HI adsorbed on ethylbenzene-precovered Ru(0001) (1.3 PhEt/nm²), 1.59 nm² cell, PhEt: ethylbenzene / rev-vdW-DF2 / net Bader charge on the adsorbate: -0.05 e / work function change on adsorption: -0.09 eV / highest harmonic wavenumber of the adsorbate: 1251 cm-1
adsorbed H atom on Rh(211) in the presence of preadsorbed ethylcyclopentadienyl (2.2 nm⁻²), 1.78 nm² surface supercell / rev-vdW-DF2 (remark: the search may have missed a lower arrangement of the layer) / net Bader charge on the adsorbate: -0.14 e / work function change on adsorption: -0.01 eV / highest harmonic wavenumber of the adsorbate: 1280 cm-1
MoF6* on Al-precovered Mo(110), 14.3 Al nm⁻², 1.12 nm² surface supercell / rev-vdW-DF2 (remark: an adsorbed state may be short-lived) / net Bader charge on the adsorbate: -2.58 e / work function change on adsorption: 0.81 eV / highest harmonic wavenumber of the adsorbate: 652 cm-1